Simulation summary

According to HSE06, Mn₃ZnC (space group Pm3̄m) (+1.2% (110) biaxial strain) (remark: without LO-TO splitting) has a highest zone-center phonon of 621 cm-1.